First-principles data

We ran r²SCAN on Sn$_2$Ni$_2$CuAg$_3$ in Pm (+2% uniaxial strain along [001]) and found that its longest center-to-vertex distance in the Cu coordination polyhedron is 2.923 Å and its mean ε$_{trans}$ is -0.739 %.

When CdGaCu in Pmmm is calculated with GGA-PBEsol, the longest center-to-vertex distance in the Cu coordination polyhedron is 2.773 Å.

When Cd2CuO3 in Immm (+1% biaxial strain in the (100) plane) is calculated with GGA-PBEsol, the longest center-to-vertex distance in the Cu coordination polyhedron is 1.948 Å and the relative change in the (100) interplanar spacing is -0.836 %.

We ran GGA-PBE on Cu$_2$H$_2$OS in Pm (-0.8% biaxial strain in the (001) plane) and found that its longest center-to-vertex distance in the Cu coordination polyhedron is 2.327 Å and its relative change in the (001) interplanar spacing is 1.266 %.

We ran GGA-PBE on CuAuHf$_4$ in C2/m (-1% biaxial strain in the (001) plane) and found that its longest center-to-vertex distance in the Cu coordination polyhedron is 3.247 Å and its relative change in the (001) interplanar spacing is 0.959 %.

We ran GGA-PBEsol on CuCo$_7$ in C2/m (+0.5% uniaxial strain along [001]) and found that its longest center-to-vertex distance in the Cu coordination polyhedron is 2.497 Å and its mean ε$_{trans}$ is -0.177 %.

We ran GGA-PBEsol on ScCu3In2O6 in C2/m (+1.2% biaxial strain in the (001) plane) and found that its longest center-to-vertex distance in the Cu coordination polyhedron is 1.824 Å and its relative change in the (001) interplanar spacing is -0.767 %.

We ran r²SCAN on CuTi in Amm2 (-3% uniaxial strain along [100]) and found that its longest center-to-vertex distance in the Cu coordination polyhedron is 2.885 Å and its mean ε$_{trans}$ is 1.067 %.

We ran GGA-PBEsol on Cu2ZnSnSTe3 in P1 and found that its longest center-to-vertex distance in the Cu coordination polyhedron is 2.580 Å.

When RuCuAl2 in Amm2 (-3% biaxial strain in the (001) plane) is calculated with GGA-PBEsol, the longest center-to-vertex distance in the Cu coordination polyhedron is 3.168 Å and the relative change in the (001) interplanar spacing is 4.096 %.

When monoclinic dicopper tin trisulfide (-1% biaxial strain in the (001) plane) is calculated with GGA-PBEsol, the longest center-to-vertex distance in the Cu coordination polyhedron is 2.288 Å and the relative change in the (001) interplanar spacing is 0.837 %.

When Cu$_6$SbAsS$_8$ in Pm (+2.4% biaxial strain in the (100) plane) is calculated with GGA-PBE, the longest center-to-vertex distance in the Cu coordination polyhedron is 2.372 Å and the relative change in the (100) interplanar spacing is -1.375 %.

We ran GGA-PBE on CuTa in C2/m (-1% biaxial strain in the (010) plane) and found that its longest center-to-vertex distance in the Cu coordination polyhedron is 3.214 Å and its relative change in the (010) interplanar spacing is 1.237 %.

When CuCo2O2S2 in Imma (+0.5% uniaxial strain along [001]) is calculated with GGA-PBEsol, the longest center-to-vertex distance in the Cu coordination polyhedron is 2.238 Å and the mean ε$_{trans}$ is -0.210 %.

We ran GGA-PBEsol on InCuAsCl in I2$_1$2$_1$2$_1$ (+1.2% biaxial strain in the (001) plane) and found that its longest center-to-vertex distance in the Cu coordination polyhedron is 2.437 Å and its relative change in the (001) interplanar spacing is -1.836 %.

When SnCuMg$_6$ in Amm2 is calculated with GGA-PBE, the longest center-to-vertex distance in the Cu coordination polyhedron is 3.588 Å.

When Cu5NiSn2 in Pmm2 is calculated with r²SCAN, the longest center-to-vertex distance in the Cu coordination polyhedron is 2.961 Å.

When Cu2Al2SbPCl2 in C2 (+1.6% biaxial strain in the (100) plane) is calculated with GGA-PBE, the longest center-to-vertex distance in the Cu coordination polyhedron is 2.206 Å and the relative change in the (100) interplanar spacing is -1.704 %.

We ran r²SCAN on VCuBr2F in P2/m (at 2.5 GPa) and found that its longest center-to-vertex distance in the Cu coordination polyhedron is 2.525 Å and its dilatation ΔV/V is -4.870 %.

When W$_2$GaCuO$_8$ in P2 (-1.2% uniaxial strain along [001]) is calculated with r²SCAN, the longest center-to-vertex distance in the Cu coordination polyhedron is 2.236 Å and the mean ε$_{trans}$ is 0.427 %.

When HgCuSBr in Pmma (+3% biaxial strain in the (100) plane) is calculated with GGA-PBE, the longest center-to-vertex distance in the Cu coordination polyhedron is 2.798 Å and the relative change in the (100) interplanar spacing is -4.045 %.

When SnCuNi$_2$ in Amm2 is calculated with GGA-PBE, the longest center-to-vertex distance in the Cu coordination polyhedron is 2.876 Å.

We ran r²SCAN on příbramite (copper antimony diselenide) (+3% biaxial strain in the (001) plane) and found that its longest center-to-vertex distance in the Cu coordination polyhedron is 2.442 Å and its relative change in the (001) interplanar spacing is -2.894 %.

We ran GGA-PBE on Cu$_5$Mn in P2/m (+2.25% uniaxial strain along [001]) and found that its longest center-to-vertex distance in the Cu coordination polyhedron is 2.649 Å and its mean ε$_{trans}$ is -0.536 %.